* Zr₆TiBi₂ (0001) [No. 189], Zr₃Bi₂-terminated, with Zr₃Ti beneath: r2SCAN meta-GGA workfunction 3.58 eV
* MgZn2-type NdRe₂ (0001), Re-terminated, with Nd beneath: r2SCAN meta-GGA workfunction 2.77 eV
* TiNb₃B₄ (010) [No. 25], Nb₂B₂-terminated, with TiNbB₂ beneath: r2SCAN meta-GGA workfunction 3.95 eV
* Ti5Ge [Cmmm], (110) surface, ending in half a plane of Ge over Ti: r2SCAN meta-GGA workfunction 3.94 eV
* Zr₈ON₂ (110) [No. 12], O-terminated, with Zr beneath: r2SCAN meta-GGA workfunction 3.43 eV
* Li₂PtIn (110) [No. 216], Li₂PtIn-terminated, with Li₂PtIn beneath: r2SCAN meta-GGA workfunction 3.89 eV
* Heusler Fe₂TiSi (111), Fe-terminated, with Si beneath: r2SCAN meta-GGA workfunction 3.99 eV
* ZrRhGa (10-10) [No. 189], ZrRhGa-terminated, with Ga beneath: r2SCAN meta-GGA workfunction 4.09 eV
* Ti4InGaN2 [P-6m2], (10-10) surface, ending in In (out of Ti2In) over 2 Ti (out of Ti2Ga) and 2 N: r2SCAN meta-GGA workfunction 3.84 eV
* Sc₅NiPd₄ (110) [No. 123], Sc₅NiPd₄-terminated, with Sc₅NiPd₄ beneath: r2SCAN meta-GGA workfunction 3.58 eV
* SrLaZn2Si2 [P-3m1], (0001) surface, ending in half a plane of Sr over ZnSi: r2SCAN meta-GGA workfunction 2.33 eV
* ZrTiNi₂Cu₂Al₂ (100) [No. 115], ZrNiCuAl-terminated, with TiNiCuAl beneath: r2SCAN meta-GGA workfunction 3.89 eV
* Mn₄As₃ (20-1) [No. 12], terminated by a half layer of Mn, with MnAs beneath: r2SCAN meta-GGA workfunction 4.14 eV
* CaCuRhO4 [Imma], (101) surface, ending in half a plane of Cu over Ca: r2SCAN meta-GGA workfunction 2.99 eV
* Y₅Ni₂Bi (001) [No. 140], Bi-terminated, with 2 Y beneath: r2SCAN meta-GGA workfunction 4.50 eV
* scandium trialuminide (0001) [No. 194], ScAl₃-terminated, with ScAl₃ beneath: r2SCAN meta-GGA workfunction 4.35 eV